Task: estimate the HSE06-D3(BJ)//r2SCAN+rVV10 result for the reaction O-H* + O-InMe2* → (O)2InMe* + CH4 (later ligand exchange; following O-H* + InMe3 → O-InMe2* + CH4; the grafted In is bonded to one O and one OH of the surface) on Si(100)-2×1 surface with one OH and one H per dimer and all OH groups aligned on one side of the row (1.18 nm² cell) (remark: its k-points omit Γ, so the gap may be too wide).
Answer: theoretical thin-slab band gap including surface states before the reaction 1.95 eV, pre-reaction HOMO level of the slab relative to E_vac -4.96 eV, vacuum-referenced LUMO level of the slab prior to the reaction -3.02 eV, theoretical thin-slab band gap with surface states for the activated complex 1.95 eV, theoretical gap between the highest occupied and lowest unoccupied levels of the reacted thin slab (surface states included, any gaseous product removed) 1.91 eV and post-reaction HOMO level of the slab relative to E_vac (any gaseous by-product removed) -4.75 eV

Task: estimate the HSE06-D3(BJ)//r2SCAN+rVV10 result for the reaction O-SiH3* + H2Se → O-SiH2(SeH)* + H2 (co-reactant's ligand exchange; following O-H* + SiH3(NiPr2) → O-SiH3* + HNiPr2; the grafted Si is bonded to one O of the surface) on α-cristobalite SiO2(101) with a single-silanol density of 4.9 nm⁻² (1.63 nm² cell).
Answer: theoretical thin-slab band gap including surface states before the reaction 7.51 eV, pre-reaction HOMO level of the slab relative to E_vac -8.85 eV, vacuum-referenced LUMO level of the slab prior to the reaction -1.34 eV, theoretical thin-slab band gap with surface states for the activated complex 5.04 eV, theoretical gap between the highest occupied and lowest unoccupied levels of the reacted thin slab (surface states included, any gaseous product removed) 5.93 eV and post-reaction HOMO level of the slab relative to E_vac (any gaseous by-product removed) -7.25 eV

Q: What does HSE06-D3(BJ)//r2SCAN+rVV10 give for the etch step (*N)2(*NH)Si(OH) + H2O(g) → (*N)2Si(OH)2···*NH2 (H2O adding across the Si-N back bond (to *NH)) on a-Si3N4 surface model with 4.3 NH2 sites and 4.3 NH sites per nm² (at the Si that starts bonded to O at 1.64, N at 1.71, N at 1.79 and N at 1.86 Å, 1.16 nm² cell) (remark: one patch of a glass that a learned potential made; one site of one small amorphous model; other bonds change too; the surface is metastable, as it has a lower form)?
A: The theoretical electronic band gap of the thin slab in the transition structure, with surface states included is 4.53 eV.

Task: estimate the HSE06-D3(BJ)//r2SCAN+rVV10 result for the reaction N-AlMeCl* + H → N-AlMe* + HCl (ligand's removal by a hydrogen atom; following N-H* + AlMe2Cl → N-AlMeCl* + CH4; the grafted Al is bonded to one N and one NH2 of the surface) on AlN(10-10), with one NH2 on each top Al and one H on each top N (0.93 nm² cell).
Answer: theoretical thin-slab band gap including surface states before the reaction 4.93 eV, pre-reaction HOMO level of the slab relative to E_vac -6.43 eV, vacuum-referenced LUMO level of the slab prior to the reaction -1.50 eV, theoretical gap between the highest occupied and lowest unoccupied levels of the reacted thin slab (surface states included, any gaseous product removed) 1.90 eV, post-reaction HOMO level of the slab relative to E_vac (any gaseous by-product removed) -3.51 eV and slab LUMO energy relative to vacuum after the reaction step (any gaseous product removed) -1.61 eV

Task: estimate the HSE06-D3(BJ)//r2SCAN+rVV10 result for the etch step SF4(g) → F (on 1 Zr) + SF3 (on 1 O and 2 Zr) (SF4 breaking its S-F bond) on bare monoclinic ZrO2(-111) (1.33 nm² cell).
Answer: theoretical band gap of the thin slab before the reaction step, including surface states 5.25 eV, E_HOMO (slab, before reaction, vs. vacuum) -7.57 eV, E_LUMO − E_vac of the slab before reaction -2.32 eV and theoretical bandgap of the thin slab with surface states in the adsorbed-product configuration 5.22 eV

Q: What does HSE06-D3(BJ)//r2SCAN+rVV10 give for the etch step (*Cl)2(*O)2(*OH)InCl → the surface without it + InCl3(g) (InCl3 leaving; once the site has reacted with 3 HCl) on pristine (111) facet of bixbyite-phase In2O3 (1.78 nm² cell)?
A: The theoretical band gap of the thin slab before the reaction step, including surface states is 2.30 eV, the E_HOMO (slab, before reaction, vs. vacuum) is -7.58 eV and the E_LUMO − E_vac of the slab before reaction is -5.28 eV.

Q: What does HSE06-D3(BJ)//r2SCAN+rVV10 give for the etch step (*Ge)GeBr3 + HBr(g) → *GeH + GeBr4(g) (HBr breaking the last Ge-Ge back bond; once the site has reacted with 2 Br2) on Ge(100)-(2×1), with one Br on each dimer atom (1.28 nm² cell) (remark: includes the strain of a crowded layer; its k-points omit Γ, so the gap may be too wide; other bonds change too; the saddle covers only a later part of the step)?
A: The theoretical electronic band gap of the thin slab in the transition structure, with surface states included is 1.29 eV.

Task: estimate the HSE06-D3(BJ)//r2SCAN+rVV10 result for the etch step (*AsCl)(*Cl)GaCl2 → the surface without it + GaCl3(g) (GaCl3 leaving; once the site has reacted with 3 Cl2) on bare GaAs(110) (1.35 nm² cell) (remark: its k-points omit Γ, so the gap may be too wide).
Answer: theoretical band gap of the thin slab before the reaction step, including surface states 2.10 eV, E_HOMO (slab, before reaction, vs. vacuum) -6.50 eV, E_LUMO − E_vac of the slab before reaction -4.40 eV, theoretical electronic band gap of the thin slab model at the end of the step, including surface states, with any evolved gas removed 2.10 eV, E_HOMO of the reacted slab (E_vac = 0, any gas product removed) -6.02 eV and lowest unoccupied energy level of the slab relative to vacuum after the reaction step and removal of any gaseous product -3.92 eV

Q: What does r2SCAN+rVV10 give for the etch step (*Ge)(*Si)(*SiH)GeH + HCl(g) → (*Ge)(*SiH)GeHCl + *SiH (HCl breaking the Ge-Si back bond) on Si0.5Ge0.5(100)-(2×1), with one H on each dimer atom (at the Ge that starts bonded to H at 1.54, Si at 2.40, Si at 2.46 and Ge at 2.44 Å, whose 2.40 Å bond breaks, 1.22 nm² cell) (remark: its k-points omit Γ, so the gap may be too wide; one random arrangement of the alloy)?
A: The theoretical band gap of the thin slab before the reaction step, including surface states is 1.68 eV and the theoretical electronic band gap of the thin slab model at the end of the step, including surface states, with any evolved gas removed is 1.76 eV.

Task: estimate the HSE06-D3(BJ)//r2SCAN+rVV10 result for the etch step ClF3(g) → ClF2 (near the surface, with no covalent bond to it) + F (on 1 Se), where the ClF2 is held as an anion (ClF3 breaking its Cl-F bond) on monolayer WSe2 (1.51 nm² cell) (remark: its k-points omit Γ, so the gap may be too wide).
Answer: theoretical band gap of the thin slab before the reaction step, including surface states 2.17 eV, E_HOMO (slab, before reaction, vs. vacuum) -5.55 eV, E_LUMO − E_vac of the slab before reaction -3.38 eV and theoretical bandgap of the thin slab with surface states in the adsorbed-product configuration 1.61 eV

Task: estimate the r2SCAN+rVV10 result for the etch step *Al + *OH + HF(g) + NH3(g) → *Al-F + H2O(g) + NH3(g) (HF turning OH into H2O, with NH3 as the proton's relay) on hydroxylated α-Al2O3(1-102) with 4.1 terminal and 4.1 bridging OH per nm² (1.22 nm² cell).
Answer: theoretical band gap of the thin slab before the reaction step, including surface states 5.19 eV and theoretical electronic band gap of the thin slab model at the end of the step, including surface states, with any evolved gas removed 5.02 eV

Q: What does HSE06-D3(BJ)//r2SCAN+rVV10 give for the etch step (*N)(*O)2Si(NH2) + HF(g) + HF(g) → (*O)2SiF(NH2) + *NH + HF(g) (HF breaking the Si-N back bond, with a second HF as the proton's relay) on a-Si2N2O (1.7 NH2 nm⁻², 3.4 OH nm⁻², 3.4 NH nm⁻²) (at the Si that starts bonded to O at 1.63, O at 1.64, N at 1.71 and N at 1.72 Å, whose 1.72 Å bond breaks, 1.18 nm² cell) (remark: one patch of a glass that a learned potential made; one site of one small amorphous model; the surface is metastable, as it has a lower form)?
A: The theoretical band gap of the thin slab before the reaction step, including surface states is 5.19 eV, the E_HOMO (slab, before reaction, vs. vacuum) is -6.25 eV and the E_LUMO − E_vac of the slab before reaction is -1.06 eV.

Q: What does HSE06-D3(BJ)//r2SCAN+rVV10 give for a neutral C atom on Si's site in clean Si(001)-2×1, strained by +3.0% in its plane (2.51 nm² cell) (remark: a bare dimer is flat rather than buckled in some state; its k-points omit Γ, so the gap may be too wide; on this stretched face a flat dimer may be lower)?
A: The theoretical gap of the thin slab with its surface states (with C in the third atomic layer (between the dimer rows)) is 0.54 eV, the highest occupied level of the slab (with C in the third atomic layer (between the dimer rows), relative to vacuum) is -5.09 eV, the lowest unoccupied level of the slab (with C in the third atomic layer (between the dimer rows), relative to vacuum) is -4.56 eV, the theoretical gap of the thin slab with its surface states (with C in the fourth atomic layer (under a dimer row)) is 0.67 eV, the highest occupied level of the slab (with C in the fourth atomic layer (under a dimer row), relative to vacuum) is -5.32 eV and the lowest unoccupied level of the slab (with C in the fourth atomic layer (under a dimer row), relative to vacuum) is -4.65 eV.

Q: What does HSE06-D3(BJ)//r2SCAN+rVV10 give for the reaction O-H* + O-AlMe2* → (O)2AlMe* + CH4 (later ligand exchange; following O-H* + AlMe3 → O-AlMe2* + CH4; the grafted Al is bonded to two O and one OH of the surface) on monoclinic HfO2(001) hydroxylated to 7.6 bridging OH/nm² (1.06 nm² cell)?
A: The theoretical thin-slab band gap including surface states before the reaction is 4.78 eV, the pre-reaction HOMO level of the slab relative to E_vac is -6.77 eV, the vacuum-referenced LUMO level of the slab prior to the reaction is -1.99 eV and the theoretical thin-slab band gap with surface states for the activated complex is 5.34 eV.